Simulation summary

When orthorhombic Ba2CeYO5 in Cmc2_1 is calculated with r²SCAN+U, the mean atoms-in-molecules (AIM) charge on Ba is 1.51 e, the mean atoms-in-molecules (AIM) charge on Ce is 1.98 e, the mean atoms-in-molecules (AIM) charge on Y is 2.17 e and the mean atoms-in-molecules (AIM) charge on O is -1.43 e.
We ran r2SCAN on cubic rubidium hexafluorogermanate and found that its mean atoms-in-molecules (AIM) charge on Rb is 0.93 e, its mean atoms-in-molecules (AIM) charge on Ge is 2.77 e and its mean atoms-in-molecules (AIM) charge on F is -0.77 e.
When rhombohedral SrCaF4 in R-3m is calculated with r2SCAN, the mean atoms-in-molecules (AIM) charge on Sr is 1.71 e, the mean atoms-in-molecules (AIM) charge on Ca is 1.70 e and the mean atoms-in-molecules (AIM) charge on F is -0.85 e.
We ran r²SCAN+rVV10 on monoclinic barium disulfide in C2/c and found that its mean atoms-in-molecules (AIM) charge on Ba is 1.49 e and its mean atoms-in-molecules (AIM) charge on S is -0.75 e.